Simulation summary

GeBi$_{3}$SbTe$_{7}$ (P3m1), +2.4% biaxial strain in the (0001) plane
functional: r²SCAN+rVV10
m$_{h}$* (harmonic average over directions): 0.121 m_0
energy relative to the unstrained structure: 8.138 meV/atom
average in-plane stress (tensile positive): 1.623 GPa

CdScInO$_{4}$ (R3m), -1.5% uniaxial strain along [0001]
functional: DFT (PBE)
remark: doubtful
m$_{h}$* (harmonic average over directions): 2.423 m_0

ordered In$_{0.125}$Al$_{0.875}$N (P3m1)
functional: MS2
m$_{h}$* (harmonic average over directions): 0.812 m_0

MgZn6Se7 (R3m)
functional: PBE+D3(BJ)
m$_{h}$* (harmonic average over directions): 0.291 m_0

Tl$_{3}$B$_{2}$Ta$_{2}$NbO$_{12}$ (Amm2), on the lattice of K3B2Ta2NbO12
functional: DFT (PBEsol)
m$_{h}$* (harmonic average over directions): 1.040 m_0

Mg2TlAlBr8 (Cmmm)
functional: DFT (PBEsol)
m$_{h}$* (harmonic average over directions): 0.509 m_0

ScPb$_{2}$TaO$_{6}$ (Amm2)
functional: mBJ
m$_{h}$* (harmonic average over directions): 0.723 m_0

YSc$_{2}$In$_{2}$N$_{5}$ (R3m)
functional: DFT (PBEsol)
m$_{h}$* (harmonic average over directions): 0.421 m_0

ScCu$_{4}$In$_{3}$O$_{8}$ (C2/m), +0.8% biaxial strain in the (001) plane
functional: DFT (PBE)
remark: doubtful
m$_{h}$* (harmonic average over directions): 3.694 m_0

Cd4SeTe3 (Cm), -2.4% biaxial strain in the (100) plane
functional: DFT (PBE)
m$_{h}$* (harmonic average over directions): 0.149 m_0
energy relative to the unstrained structure: 9.138 meV/atom
average in-plane stress (tensile positive): -1.746 GPa

ordered Sc$_{0.5}$In$_{0.375}$Al$_{0.125}$N (Pm)
functional: mBJ
m$_{h}$* (harmonic average over directions): 0.583 m_0

maricite NaMnPO4 (Pnma), -0.5% biaxial strain in the (100) plane
functional: DFT (PBEsol)
remark: not the ground state; doubtful
m$_{h}$* (harmonic average over directions): 4.701 m_0

Sr$_{2}$AlNbO$_{6}$ (P4/mmm)
functional: PBEsol+U
remark: doubtful
m$_{h}$* (harmonic average over directions): 1.510 m_0

InAlO$_{3}$ (R3c)
functional: AM05
m$_{h}$* (harmonic average over directions): 2.776 m_0

Li$_{2}$NbBiO$_{6}$ (R3), -1.5% biaxial strain in the (0001) plane
functional: DFT (PBEsol)
remark: doubtful
m$_{h}$* (harmonic average over directions): 1.851 m_0

Li$_{2}$PNbS$_{6}$ (R3), +2% uniaxial strain along [1-100]
functional: optB88-vdW
remark: doubtful
m$_{h}$* (harmonic average over directions): 1.305 m_0